- gas-phase reaction Rh(CH2CHCH2)(CO)2 + HCOOH → Rh(HCOO)(CO)2 + CH3CHCH2: PBE0-D3(BJ)//ωB97X-D3(BJ) (remark: the same calculation in ωB97M-V missed its lab check on activation energies; part of the path wasn't followed, so the barrier may be higher) enthalpy of the singlet transition state relative to the separated reactants at 298 K 54.9 kJ mol⁻¹
- the gas-phase ligand exchange HfI4 + SiH2Cl2 → HfClI3 + SiH2ClI: PW6B95-D3(BJ)//ωB97X-D3(BJ) (remark: not checked against measurements) enthalpy of the singlet transition state relative to the separated reactants at 298 K 68.1 kJ mol⁻¹
- gas-phase reaction Al(C2H5)2(acac) → AlH(C2H5)(acac) + C2H4, acac: acetylacetonate: r²SCAN-D4//PBE0-D3(BJ) (remark: the same calculation in ωB97M-V missed its lab check on main-group barriers) activation enthalpy of an individual reaction step at 298 K 206.6 kJ mol⁻¹
- gas-phase reaction Ru(tBu-amd)2(CO)2 + NH3 → Ru(NH2)(tBu-amd)(CO)2 + HtBu-amd, tBu-amd: N,N'-di-tert-butylacetamidinato: PBE0-D3(BJ) (remark: not checked against measurements; the saddle lies below the separated products; the barrier from the reactants' complex may be much higher) enthalpy of activation at 298 K (one step, relative to separated reactants) 61.0 kJ mol⁻¹, activation entropy ΔS‡ at 298 K and 1 bar, elementary step, referenced to the isolated reactants -167 J/(mol K)
- the gas-phase reaction Hf(NMe2)3(OEt) → HfH(NMe2)3 + MeCHO: ωB97M-V//PBE0-D3(BJ) (remark: not checked against measurements; the saddle lies below the separated products; a lower saddle may have been missed) single-step barrier height in enthalpy at 298 K 202.2 kJ mol⁻¹, ΔG‡ (298 K, 1 bar), one step 208 kJ mol⁻¹, ΔG‡ (500 K, 1 bar), one step 211 kJ mol⁻¹, ΔG‡ (700 K, 1 bar), one step 213 kJ mol⁻¹
- gas-phase reaction Al(acac)Cl2 → Al(CH3)Cl2 + CH3C(O)CHCO, acac: acetylacetonate: r²SCAN+rVV10//PBE0-D3(BJ) (remark: the same calculation in ωB97M-V missed its lab check on main-group barriers; the saddle lies below the separated products; a bond opens before this saddle, over an unknown barrier) activation enthalpy of an individual reaction step at 298 K 269.4 kJ mol⁻¹
- Al(CH3)2Cl + CH3 → Al(CH3)2 + CH3Cl (abstraction, gas phase): CCSD(T)//ωB97X-D3(BJ) (remark: the same calculation in ωB97M-V missed its lab check on activation energies; the saddle lies below the separated products) enthalpy of the doublet transition state relative to the separated reactants at 298 K 159.9 kJ mol⁻¹
- gas-phase reaction CH3CH2OH + Si(NH2)4 → NH3 + Si(NH2)3(OCH2CH3), second reactant: a molecular model of an amino group; surface modeled: silicon nitride: CCSD(T)//ωB97X-D3(BJ) (remark: not checked against measurements) enthalpy of the singlet transition state relative to the separated reactants at 298 K 67.6 kJ mol⁻¹
- gas-phase reaction BMe3 + HF → BMe2F + CH4: PBE0-D3(BJ) (remark: not checked against measurements; the barrier from the reactants' complex may be much higher) enthalpy of activation at 298 K (one step, relative to separated reactants) 64.2 kJ mol⁻¹, activation entropy ΔS‡ at 298 K and 1 bar, elementary step, referenced to the isolated reactants -154 J/(mol K)
- gas-phase silyl group transfer between ZnCl2 and SiH4 producing Zn(SiH3)Cl and HCl: PW6B95-D3(BJ)//ωB97X-D3(BJ) (remark: not checked against measurements) enthalpy of the singlet transition state relative to the separated reactants at 298 K 147.5 kJ mol⁻¹
- gas-phase reaction Al(CH3CH(CH3)O)(CH3)2 + Si(OH)(OSiH3)3 → Al(OSi(OSiH3)3)(CH3CH(CH3)O)(CH3) + CH4, second reactant: a molecular model of a lone silanol; surface modeled: silica: r²SCAN-D4//ωB97X-D3(BJ) (remark: not checked against measurements) enthalpy of the singlet transition state relative to the separated reactants at 298 K -54.5 kJ mol⁻¹
- gas-phase abstraction Ir(EtCp)(chd) + CH3 → Ir(cyclo[C(CHCH3)CHCHCHCH])(chd) + CH4, chd: 1,3-cyclohexadiene: PW6B95-D3(BJ)//ωB97X-D3(BJ) (remark: the same calculation in ωB97M-V missed its lab check on activation energies) enthalpy of the doublet transition state relative to the separated reactants at 298 K 27.3 kJ mol⁻¹
- gas-phase reaction MoOF4 + Si(OH)(OSiH3)3 → Mo(OSi(OSiH3)3)(OH)F4, second reactant: a molecular model of a lone silanol; surface modeled: silica: PBE0-D3(BJ)//ωB97X-D3(BJ) (ωB97X-V for some structures) (remark: not checked against measurements) enthalpy of the singlet transition state relative to the separated reactants at 298 K 76.4 kJ mol⁻¹
- gas-phase reaction AlH2(CH3) → Al(CH3) + H2: RPBE//PBE0-D3(BJ) (remark: the same calculation in ωB97M-V missed its lab check on main-group barriers) activation enthalpy of an individual reaction step at 298 K 246.1 kJ mol⁻¹
- gas-phase reaction CH3CH2OH + SiF(OSiH3)3 → HF + Si(OSiH3)3(OCH2CH3), second reactant: a molecular model of a fluoride; surface modeled: silica: PBE0-D3(BJ)//ωB97X-D3(BJ) (remark: not checked against measurements) enthalpy of the singlet transition state relative to the separated reactants at 298 K 74.0 kJ mol⁻¹
- gas-phase reaction TiH(NEt2)3 → Ti(NEt2)2 + HNEt2: CCSD(T)//PBE0-D3(BJ) (remark: not checked against measurements; the saddle lies below the separated products; the products need a change of spin) single-step barrier height in enthalpy at 298 K 204.0 kJ mol⁻¹